Simulation summary

scalar-relativistic MP2 predicts that an isolated neutral B–Pt atom pair (energies in the center-of-mass system, collision at zero impact parameter, lowest state found) (remark: not checked against measurements; lacks spin-orbit coupling, which matters here) has an internuclear separation at closest approach for E = 1 eV of 1.305 angstrom, an internuclear separation at closest approach for E = 3 eV of 1.268 angstrom, an internuclear separation at closest approach for E = 10 eV of 1.175 angstrom, an internuclear separation at closest approach for E = 30 eV of 1.029 angstrom and an internuclear separation at closest approach for E = 100 eV of 0.826 angstrom.

scalar-relativistic ωB97M-V gives an isolated neutral Na–Ar atom pair (energies in the center-of-mass system, collision at zero impact parameter, lowest state found) (remark: not checked against measurements) an internuclear separation at closest approach for E = 1000 eV of 0.3935 angstrom and an internuclear separation at closest approach for E = 3000 eV of 0.2386 angstrom.

scalar-relativistic LDA gives an isolated pair of neutral N and Sb atoms (lowest electronic state found, head-on collision, by centre-of-mass energy) (remark: not checked against measurements) an internuclear separation at closest approach for E = 1000 eV of 0.4513 angstrom and an internuclear separation at closest approach for E = 3000 eV of 0.2885 angstrom.

scalar-relativistic LDA predicts that an isolated neutral Cr–Kr atom pair (energies in the center-of-mass system, collision at zero impact parameter, lowest state found) (remark: not checked against measurements) has an internuclear separation at closest approach for E = 1 eV of 2.151 angstrom, an internuclear separation at closest approach for E = 3 eV of 1.899 angstrom, an internuclear separation at closest approach for E = 10 eV of 1.597 angstrom, an internuclear separation at closest approach for E = 30 eV of 1.329 angstrom, an internuclear separation at closest approach for E = 100 eV of 1.042 angstrom and an internuclear separation at closest approach for E = 300 eV of 0.803 angstrom.

scalar-relativistic Hartree-Fock gives an isolated neutral Si–Cd atom pair (energies in the center-of-mass system, collision at zero impact parameter, lowest state found) (remark: not checked against measurements) an internuclear separation at closest approach for E = 1000 eV of 0.540 angstrom and an internuclear separation at closest approach for E = 3000 eV of 0.3669 angstrom.

scalar-relativistic r²SCAN gives the isolated neutral Cu–Cu diatomic system (energies in the center-of-mass system, collision at zero impact parameter, lowest state found) (remark: not checked against measurements) an internuclear separation at closest approach for E = 1 eV of 1.659 angstrom, an internuclear separation at closest approach for E = 3 eV of 1.574 angstrom, an internuclear separation at closest approach for E = 10 eV of 1.411 angstrom, an internuclear separation at closest approach for E = 30 eV of 1.212 angstrom, an internuclear separation at closest approach for E = 100 eV of 0.973 angstrom and an internuclear separation at closest approach for E = 300 eV of 0.759 angstrom.

scalar-relativistic CCSD(T) gives an isolated neutral P–Mo atom pair (energies in the center-of-mass system, collision at zero impact parameter, lowest state found) (remark: not checked against measurements) an internuclear separation at closest approach for E = 1 eV of 1.688 angstrom, an internuclear separation at closest approach for E = 3 eV of 1.624 angstrom, an internuclear separation at closest approach for E = 10 eV of 1.480 angstrom, an internuclear separation at closest approach for E = 30 eV of 1.279 angstrom, an internuclear separation at closest approach for E = 300 eV of 0.775 angstrom and an internuclear separation at closest approach for E = 1000 eV of 0.529 angstrom.

scalar-relativistic ωB97M-V gives an isolated neutral S–Zr atom pair (energies in the center-of-mass system, collision at zero impact parameter, lowest state found) (remark: not checked against measurements) an internuclear separation at closest approach for E = 1 eV of 1.663 angstrom, an internuclear separation at closest approach for E = 3 eV of 1.614 angstrom, an internuclear separation at closest approach for E = 10 eV of 1.493 angstrom, an internuclear separation at closest approach for E = 30 eV of 1.303 angstrom, an internuclear separation at closest approach for E = 100 eV of 1.035 angstrom and an internuclear separation at closest approach for E = 300 eV of 0.782 angstrom.

scalar-relativistic LDA gives an isolated neutral F–Ta atom pair (energies in the center-of-mass system, collision at zero impact parameter, lowest state found) (remark: not checked against measurements) an internuclear separation at closest approach for E = 300 eV of 0.689 angstrom, an internuclear separation at closest approach for E = 1000 eV of 0.4913 angstrom and an internuclear separation at closest approach for E = 3000 eV of 0.3363 angstrom.

scalar-relativistic CCSD(T) gives an isolated neutral Al–Fe atom pair (energies in the center-of-mass system, collision at zero impact parameter, lowest state found) (remark: not checked against measurements; less sure, as one determinant describes the pair poorly) an internuclear separation at closest approach for E = 1 eV of 1.829 angstrom, an internuclear separation at closest approach for E = 3 eV of 1.659 angstrom and an internuclear separation at closest approach for E = 30 eV of 1.140 angstrom.

scalar-relativistic PBE0 predicts that an isolated neutral Nb–Tc atom pair (energies in the center-of-mass system, collision at zero impact parameter, lowest state found) (remark: not checked against measurements) has an internuclear separation at closest approach for E = 1000 eV of 0.670 angstrom and an internuclear separation at closest approach for E = 3000 eV of 0.4753 angstrom.

scalar-relativistic r²SCAN predicts that an isolated pair of neutral Mo and Hg atoms (lowest electronic state found, head-on collision, by centre-of-mass energy) (remark: not checked against measurements) has an internuclear separation at closest approach for E = 1 eV of 2.303 angstrom, an internuclear separation at closest approach for E = 3 eV of 2.105 angstrom, an internuclear separation at closest approach for E = 10 eV of 1.831 angstrom, an internuclear separation at closest approach for E = 30 eV of 1.544 angstrom, an internuclear separation at closest approach for E = 100 eV of 1.233 angstrom and an internuclear separation at closest approach for E = 300 eV of 0.980 angstrom.

scalar-relativistic r²SCAN predicts that an isolated neutral F–Os atom pair (energies in the center-of-mass system, collision at zero impact parameter, lowest state found) (remark: not checked against measurements; lacks spin-orbit coupling, which matters here) has an internuclear separation at closest approach for E = 1 eV of 1.421 angstrom, an internuclear separation at closest approach for E = 3 eV of 1.377 angstrom, an internuclear separation at closest approach for E = 10 eV of 1.273 angstrom, an internuclear separation at closest approach for E = 30 eV of 1.114 angstrom and an internuclear separation at closest approach for E = 100 eV of 0.897 angstrom.

scalar-relativistic r²SCAN gives an isolated neutral Rb–Ta atom pair (energies in the center-of-mass system, collision at zero impact parameter, lowest state found) (remark: not checked against measurements) an internuclear separation at closest approach for E = 300 eV of 0.934 angstrom, an internuclear separation at closest approach for E = 1000 eV of 0.688 angstrom and an internuclear separation at closest approach for E = 3000 eV of 0.508 angstrom.

scalar-relativistic Hartree-Fock gives an isolated neutral C–Bi atom pair (energies in the center-of-mass system, collision at zero impact parameter, lowest state found) (remark: not checked against measurements; lacks spin-orbit coupling, which matters here) an internuclear separation at closest approach for E = 1 eV of 1.709 angstrom, an internuclear separation at closest approach for E = 3 eV of 1.606 angstrom, an internuclear separation at closest approach for E = 10 eV of 1.421 angstrom, an internuclear separation at closest approach for E = 30 eV of 1.199 angstrom and an internuclear separation at closest approach for E = 100 eV of 0.923 angstrom.

scalar-relativistic LDA predicts that an isolated neutral F–Re atom pair (energies in the center-of-mass system, collision at zero impact parameter, lowest state found) (remark: not checked against measurements) has an internuclear separation at closest approach for E = 300 eV of 0.694 angstrom, an internuclear separation at closest approach for E = 1000 eV of 0.4967 angstrom and an internuclear separation at closest approach for E = 3000 eV of 0.3394 angstrom.

scalar-relativistic Hartree-Fock gives an isolated pair of neutral K and Au atoms (lowest electronic state found, head-on collision, by centre-of-mass energy) (remark: not checked against measurements) an internuclear separation at closest approach for E = 1 eV of 2.210 angstrom, an internuclear separation at closest approach for E = 3 eV of 2.010 angstrom, an internuclear separation at closest approach for E = 10 eV of 1.704 angstrom, an internuclear separation at closest approach for E = 30 eV of 1.412 angstrom, an internuclear separation at closest approach for E = 100 eV of 1.109 angstrom and an internuclear separation at closest approach for E = 300 eV of 0.862 angstrom.

scalar-relativistic r²SCAN predicts that an isolated neutral Ge–Br atom pair (energies in the center-of-mass system, collision at zero impact parameter, lowest state found) (remark: not checked against measurements) has an internuclear separation at closest approach for E = 1 eV of 1.749 angstrom, an internuclear separation at closest approach for E = 3 eV of 1.681 angstrom, an internuclear separation at closest approach for E = 10 eV of 1.532 angstrom, an internuclear separation at closest approach for E = 30 eV of 1.324 angstrom, an internuclear separation at closest approach for E = 100 eV of 1.051 angstrom and an internuclear separation at closest approach for E = 300 eV of 0.816 angstrom.

scalar-relativistic r²SCAN gives an isolated neutral As–Sr atom pair (energies in the center-of-mass system, collision at zero impact parameter, lowest state found) (remark: not checked against measurements) an internuclear separation at closest approach for E = 1 eV of 2.068 angstrom, an internuclear separation at closest approach for E = 3 eV of 1.930 angstrom, an internuclear separation at closest approach for E = 10 eV of 1.689 angstrom, an internuclear separation at closest approach for E = 30 eV of 1.416 angstrom, an internuclear separation at closest approach for E = 100 eV of 1.116 angstrom and an internuclear separation at closest approach for E = 300 eV of 0.849 angstrom.

scalar-relativistic CCSD(T) predicts that an isolated pair of neutral Se and Zr atoms (lowest electronic state found, head-on collision, by centre-of-mass energy) (remark: not checked against measurements; less sure, as one determinant describes the pair poorly) has an internuclear separation at closest approach for E = 100 eV of 1.128 angstrom.

scalar-relativistic Hartree-Fock predicts that an isolated neutral Ga–Hf atom pair (energies in the center-of-mass system, collision at zero impact parameter, lowest state found) (remark: not checked against measurements; lacks spin-orbit coupling, which matters here) has an internuclear separation at closest approach for E = 1 eV of 2.173 angstrom, an internuclear separation at closest approach for E = 3 eV of 1.991 angstrom, an internuclear separation at closest approach for E = 10 eV of 1.706 angstrom, an internuclear separation at closest approach for E = 30 eV of 1.413 angstrom and an internuclear separation at closest approach for E = 100 eV of 1.120 angstrom.

scalar-relativistic r²SCAN gives an isolated neutral N–Kr atom pair (energies in the center-of-mass system, collision at zero impact parameter, lowest state found) (remark: not checked against measurements) an internuclear separation at closest approach for E = 1 eV of 2.208 angstrom, an internuclear separation at closest approach for E = 3 eV of 1.745 angstrom, an internuclear separation at closest approach for E = 10 eV of 1.322 angstrom, an internuclear separation at closest approach for E = 30 eV of 1.083 angstrom, an internuclear separation at closest approach for E = 100 eV of 0.842 angstrom and an internuclear separation at closest approach for E = 300 eV of 0.616 angstrom.

scalar-relativistic ωB97M-V gives an isolated neutral Rb–La atom pair (energies in the center-of-mass system, collision at zero impact parameter, lowest state found) (remark: not checked against measurements) an internuclear separation at closest approach for E = 1000 eV of 0.699 angstrom and an internuclear separation at closest approach for E = 3000 eV of 0.4953 angstrom.

scalar-relativistic PBE0 gives an isolated pair of neutral Se and W atoms (lowest electronic state found, head-on collision, by centre-of-mass energy) (remark: not checked against measurements) an internuclear separation at closest approach for E = 1000 eV of 0.673 angstrom and an internuclear separation at closest approach for E = 3000 eV of 0.4985 angstrom.